HSE06 hybrid DFT gives MgSc3Ru2 (110) [P4/mmm, #123] (slab thickness = 6.8 Å) a calculated band gap of 0.00 eV. r2SCAN meta-GGA predicts that a Si(i)^{×} center in Zr5Si2As [Fmmm, #69] (calculated in a cell of 32 atoms) has a density of states within about 0.4 eV of the Fermi level of 0.651 states/eV per atom. r2SCAN meta-GGA gives SrNi4P2 [Cmmm, #65] a lattice constant a of 3.886 Å, a lattice constant b of 13.84 Å, a lattice constant c of 3.885 Å, a density of 6.109 g/cm³, a mean distance to the nearest neighbour of 2.323 Å and a shortest distance between two atoms of 2.169 Å. BEEF-vdW predicts that a Cl(Se) center (site 2 of 3) in Y6AsSe5 [C2/m, #12] (site fraction 1/15) has a density of states within about 0.4 eV of the Fermi level of 0.486 states/eV per atom.